Nb substituting for Ti in TiCr2 (space group Fd-3m) (1 in 8) was studied in r2SCAN, where its density of electronic states g(E) within roughly 0.4 eV on either side of the Fermi level equals 0.576 states/eV per atom.
Within HSE06, a neutral La vacancy (V_La) in As4AuCu3La2 (space group P-4m2, no. 115) (periodic cell with 40 atoms) is found to have a density of electronic states g(E) within roughly 0.4 eV on either side of the Fermi level of 0.192 states/eV per atom.